Crystal, Symmetry, Theory, V/N [A^3/atom]
Rb2CaMgSb2, P-4m2, r²SCAN+D3(BJ), 36.5
Hf2GeSiO8, C2/m, BEEF-vdW, 10.8